Simulation summary

## spinel Y2CdSe4 (space group Fd-3m), shear strain of +2.25% between the [110] and [001] directions
r2SCAN results
hole mass (harmonic mean over directions): 0.428 m_e
energy relative to the unstrained cell: 1.175 meV/atom
shear stress: 0.577 GPa

## Sn2Ge2SSe3 (space group Pm)
rev-vdW-DF2 results
hole mass (harmonic mean over directions): 0.314 m_e

## YSc2In2N5 (space group Imm2), +2% biaxial strain in the (001) plane, other dimensions held
PBEsol results
hole mass (harmonic mean over directions): 0.292 m_e

## wurtzite MgTe, (0001)-plane biaxial strain: +1.5%
optB88-vdW results
hole mass (harmonic mean over directions): 0.406 m_e
energy relative to the unstrained cell: 3.024 meV/atom
mean in-plane stress, positive in tension: 0.922 GPa